Co [Fm-3m], Cu_Co-C_i pair, 108-site supercell, 3.95 Å apart, sharing 1 host neighbour, C beside 6 Co by DFT-r2SCAN → local magnetic moment on Cu 0.04 Bohr magnetons, local magnetic moment on C 0.15 Bohr magnetons